Q: What does DFT (PBE) give for the (010) surface of HfTiSi4 (space group Amm2) (3.6 Å film)?
A: The average nearest-neighbour interatomic distance is 2.435 Å, the film thickness (nucleus to nucleus) is 4.706 Å and the separation of the closest pair of atoms is 2.345 Å.

Q: What does RPBE give for CsCl-type RuSi (remark: doubtful: it includes the strain energy of another functional's geometry)?
A: The heat of formation is -0.56 eV/atom.
As measured, RuSi (phase not stated) has a formation enthalpy of -67 kJ/mol, or -0.347 eV/atom (298 K).